Calculated properties

Task: estimate the PET-OMat-S (machine-learned potential) result for the point defect N(P)^0 (site 2 of 2) in In4NP3 (space group Pmm2, No. 25) (32-atom cell, μi = μi(pure element)).
Answer: formation energy 1.18 eV

Q: What does r2SCAN-L give for RbICl (space group Cmcm, No. 63) (remark: doubtful: it includes the strain energy of another functional's geometry)?
A: The energy of mixing from RbCl2 and RbI2 in the I4/mmm structure is -15.29 meV/atom.